YAu4Sn (P6/mmm)
functional: HSEsol
mean atomic volume: 20.0 A^3/atom

orthorhombic Be2PN3 (Cmc21), +1.5% strain applied along the [001] axis
functional: r2SCAN+D3(BJ)-ATM
mean atomic volume: 7.8 A^3/atom

trigonal MgCdZnO3 (P-3m1)
functional: GGA-PBEsol
mean atomic volume: 10.6 A^3/atom

tetragonal Cr5FeIr2N2 (I4/mmm)
functional: GGA-PBEsol
mean atomic volume: 10.6 A^3/atom

monoclinic HfSn2S4Se2 (Cm)
functional: r2SCAN+D3(BJ)
mean atomic volume: 24.1 A^3/atom

trigonal Mg2Zn4SeS4Te (P3)
functional: HSE
mean atomic volume: 22.8 A^3/atom

tetragonal TaNb2Mo5 (I4/mmm), -1.5% (001) biaxial strain
functional: MS0
mean atomic volume: 15.9 A^3/atom

cubic Hf3Ge (Pm-3m)
functional: r²SCAN
mean atomic volume: 19.7 A^3/atom

hexagonal Sr2AuCuAs2 (P-6m2)
functional: TM
mean atomic volume: 23.0 A^3/atom

rhombohedral BaSrBiAsO6 (R3)
functional: LDA
mean atomic volume: 13.7 A^3/atom

LaZnSi (P-6m2), +1% biaxial strain in the (0001) plane
functional: HSE
mean atomic volume: 23.0 A^3/atom

tetragonal AgIn3As2S2 (P-4m2)
functional: LDA
mean atomic volume: 25.4 A^3/atom